HSE06 run on Zn2Ag3CuSi2S8 [P1, #1] finished: mixing energy relative to Cu2ZnSiS4 and Ag2ZnSiS4 in the Pmn21 structure = 9.136 meV atom⁻¹